compound, case, functional, remark, relative energy (polar phase set to zero) [meV per 4-atom cell]
SnS-structured monolayer SnSiSSe with Si and S uppermost and Sn and Se lowermost, "in a form with the polar displacement turned along the zigzag axis, on the polar form's lattice", LDA, "not checked against measurements; the gap closes away from the polar form, so it's sensitive to the k-mesh", 459.54